Computed values

Crystal  System  Theory  Remark  Result
amorphous SiO2 with an areal OH density of 4.1 groups/nm²  reaction O-H* + O-AlCl2* → (O)2AlCl* + HCl (later ligand exchange; following O-H* + AlCl3 → O-AlCl2* + HCl; the grafted Al is bonded to one O and one OH of the surface), 1.45 nm² cell  r²SCAN+rVV10  not checked against measurements; one patch of a glass that a learned potential made  ΔE_r at the best site identified, products at infinite separation 1.45 eV
CH3CH2CH2* → CH3CHCH2* + H* on the Si-terminated NbSi2(10-12) surface  -  optB88-vdW//rev-vdW-DF2  not checked against measurements  reaction energy at infinite separation of the adsorbed species 0.26 eV
bare Ru(0001) facet  reaction SiH3* → SiH2* + H* (further dissociation; following SiH4 → SiH3* + H*; the grafted Si is bonded to three Ru of the surface), 1.01 nm² cell  r²SCAN+rVV10  not checked against measurements; other bonds change too; the initial surface has a lower form  reaction energy (ΔE_rxn) -0.25 eV
β-Si3N4 (0001) surface with NH2 and NH densities of 6.0 and 6.0 nm⁻², respectively  reaction N-H* + MoF6 → N-MoF5* + HF (first ligand exchange), 1.50 nm² cell  rev-vdW-DF2//r²SCAN+rVV10  not checked against measurements; other bonds change too  energy of the separated products relative to the separated reactants -0.89 eV; ΔE_rxn from the separated reactants to the adsorbed products, prior to desorption -0.80 eV; E_des of the gaseous product -0.09 eV
elementary step Al(CH3)3Cl* → Al(CH3)2Cl* + CH3* on θ-CuAl2(001) with Al termination  -  optB88-vdW//rev-vdW-DF2  this method puts whole depositions too far uphill  reaction energy at infinite separation of the adsorbed species -0.53 eV
reaction Ir(MeCp)(cod)* + O* → Ir(MeCp)* + cyclo[CH(O)CH2CH2CHCHCH2CH2CH]* on Ir(111)  cod: 1,5-cyclooctadiene  RPBE//rev-vdW-DF2  this method puts whole depositions too far uphill  reaction energy at infinite separation of the adsorbed species -0.93 eV
otherwise clean Si(001)-(2×1) surface  reaction PH* → P* + H* (decomposition of an adsorbed fragment; the group's H moves to a surface Si atom that is bonded to its site) bridging neighbouring atoms of two dimers in one row (Si and Si), 2.36 nm² cell  RPBE//r²SCAN+rVV10  not checked against measurements; a state with two lone dangling bonds may have a lower, spin-polarized form; other bonds change too; the path was followed in a higher electronic state; the surface rearranged as it relaxed  reaction energy (ΔE_rxn) -0.89 eV
reaction Ru(acac)* + H* → Ru* + Hacac* on Al-terminated RuAl(100)  Hacac: acetylacetone (enol), acac: acetylacetonate  r²SCAN+rVV10//rev-vdW-DF2  this method puts whole depositions too far uphill  reaction energy at infinite separation of the adsorbed species 0.41 eV
SiClCH3* → CH3* + SiCl* on Si-terminated tetragonal MoSi2(112)  -  optB88-vdW//rev-vdW-DF2  not checked against measurements; the surface itself rearranges  reaction energy at infinite separation of the adsorbed species -0.02 eV
reaction CH2C(O)O* + O* → CHC(O)O* + OH* on the Rh(111) surface  -  optB88-vdW//rev-vdW-DF2  not checked against measurements  reaction energy at infinite separation of the adsorbed species 0.60 eV
Si28B6P4O75 model of BPSG with three B and two P for every 14 Si  reaction P-O + H2O → P-OH + H-O of one molecule with one P-O bond, at one 1.58 Å bond picked for a low product, with the attacked P bonded to 4 O, and the leaving O to 1 P and 1 Si at an angle of 122° to the bond  rev-vdW-DF2 on r²SCAN+rVV10 geometries  the same calculation in r2SCAN+rVV10 missed its lab check on reaction energies; the glass is a bond-switching model; other bonds change too  reaction energy relative to the gas-phase molecule and the pristine glass (negative = exothermic) -0.67 eV
TiN(111) covered by a complete O layer continuing the N sublattice, with H on one third of the O atoms  reaction O-H* + HfCpCl3 → O-Hf(C5H5)Cl2* + HCl (HfCpCl3 = trichloro(cyclopentadienyl)hafnium), 0.93 nm² cell  r²SCAN+rVV10  not checked against measurements; other bonds change too  adsorbed-product state energy with respect to the isolated reactants -1.18 eV; reaction energy between isolated reactants and isolated products -0.79 eV; product desorption energy 0.39 eV